## ordered Ge$_{0.75}$Si$_{0.25}$ in Pmc2$_{1}$, $\mathrm{Vac_{Si}}^{×}$, 32-atom cell, Ge-rich growth conditions
SevenNet-0 (machine-learned potential) results
formation energy: 1.22 eV

## Na$_{2}$H$_{4}$AlO$_{4}$Cl in P4/nmm
HSE06 results
calculated widest gap near the Fermi level: 6.492 eV
calculated gap between filled and empty levels: 6.492 eV

## Cr$_{5}$V$_{3}$ in P4/mmm
r2SCAN results
volume: 11.9 Å³/atom

## BaAgZn2 in R3m, (11-20) surface, 4.5 Å film
r2SCAN results
work function: 2.81 eV

## AuYLaSi$_{3}$ in Fmmm, $\mathrm{Cd_{Au}}$, 1 in every 4 substituted
HSE06 results
density of states within about 0.4 eV of the Fermi level: 0.280 states/eV per atom

## MoTi$_{5}$ in P$\bar{1}$
WC results
density of states within about 0.2 eV of the Fermi level: 1.253 states/eV per atom

## In$_{2}$Sc$_{2}$La$_{2}$O in I4/mmm, $\mathrm{Ge_{In}}$, 1 in every 10 substituted
r2SCAN-L results
density of states within about 0.4 eV of the Fermi level: 0.694 states/eV per atom

## Al$_{2}$GaP$_{2}$Sb in Cm, (010) slab, film 6.0 angstroms in thickness
optB86b-vdW results
electron affinity: 5.07 eV

## HfOsP in P31m, neutral P vacancy (next to 3 Hf and 6 Os), 27-atom cell, from the pure elements
PET-OMAD-S (machine-learned potential) results
formation energy: 1.41 eV

## ordered AlP$_{0.2}$Sb$_{0.8}$ in R3m
r2SCAN results
formation energy: -0.31 eV/atom

## PdCs$_{2}$S$_{2}$ in Immm, (010) slab, film 14.7 angstroms in thickness
LDA results
ionization energy: 3.70 eV

## Al$_{7}$Ag$_{2}$Mg$_{3}$ in R$\bar{3}$m
r2SCAN results
remark: doubtful: the cell's symmetry or starting geometry may have kept it from a lower structure
lattice constant a: 5.425 Å
lattice constant c: 25.87 Å

## GaAl$_{4}$Ni$_{18}$Si in I4/mmm
PET-OMat-S (machine-learned potential) results
bulk modulus: 190 GPa

## titanium(III) sulfide (Ti$_{2}$S$_{3}$) in P$\bar{3}$1c, $\mathrm{Vac_{Ti}}^{×}$ (site 1 of 3), supercell of 40 atoms
r2SCAN results
density of states within about 0.4 eV of the Fermi level: 0.516 states/eV per atom

## Al$_{5}$Ga in P$\bar{3}$m1, (10$\bar{1}$0) slab, film 4.9 angstroms in thickness
PET-OMat-S (machine-learned potential) results
surface energy: 0.80 J/m2

## RhBa$_{2}$ in P$\bar{3}$m1
BEEF-vdW results
calculated band gap: 0.00 eV

## Co2Fe3Ni3 in P4mm
MEAM (force field) results
volume: 11.4 Å³/atom

## Ca$_{3}$Sr$_{4}$, (110) film, t$_{film}$ ≈ 10 Å, surface ∥ parent {110}_cubic
PBEsol results
work function: 2.62 eV

## NiAs-type AlAs in P63/mmc, Br at the As position, 1 in 24
LDA results
density of states within about 0.4 eV of the Fermi level: 0.198 states/eV per atom

## Sr2MgGa3Al4 in C222, Si substituting for Ga (5-fold site), 1 in 9
r2SCAN+D3(BJ) results
density of states within about 0.4 eV of the Fermi level: 0.245 states/eV per atom

## ordered MgSe$_{0.5}$Te$_{0.5}$ in R3m, $\mathrm{Vac_{Te}}^{×}$, 52-atom cell, chemical potentials of the pure elements
WC results
remark: doubtful: it includes the strain energy of another functional's geometry
formation energy: 2.87 eV

## beta-NiUO$_{4}$, $\mathrm{Vac_{O}}^{×}$ (next to 1 Ni and 2 U), supercell of 24 atoms
HSE06 results
remark: doubtful
calculated widest gap near the Fermi level: 0.799 eV
calculated gap between filled and empty levels: 0.799 eV
net spin moment of the cell: 6 μB
largest spin moment on one atom: 1.711 μB

## antimony oxysulfide (Sb$_{2}$OS$_{2}$) in Cmc2$_{1}$, (100) slab, film 5.8 angstroms in thickness
r2SCAN results
surface energy: 0.40 J/m2

## CuBaSb in P6$_{3}$/mmc, (11$\bar{2}$0) slab, film 9.1 angstroms in thickness
r2SCAN results
mean distance to the nearest neighbour: 2.796 Å
distance between the film's outermost nuclei: 6.949 Å
shortest distance between two atoms: 2.493 Å